Calculated properties

Compound & Space group & Theory & Remark & Mixing energy relative to Ti$_8$In and Mn$_8$In in the I4/mmm structure [meV atom⁻¹] \\
\hline
Ti3Mn5In & Imm2 & DFT (r2SCAN) & doubtful: it includes the strain energy of another functional's geometry & -160.5 \\